Computed values

Formula; Case; Method; Remark; Energy released per atom when isolated adatoms aggregate into the cluster (positive if exothermic) [eV]; ΔE for detaching one adatom to infinite separation on the surface [eV]; Energy per atom relative to the bulk metal [eV]; per-atom atomisation energy of the adsorbed cluster into gas-phase atoms, leaving the clean slab [eV]
a 2-atom Cu cluster on β-Si3N4(0001) with 6.0 Si-H and 6.0 NH per nm²; lowest form found, unreacted with the surface; rev-vdW-DF2; the same calculation in r2SCAN+rVV10 missed its lab check; 1.15; 2.29; 1.86; 1.74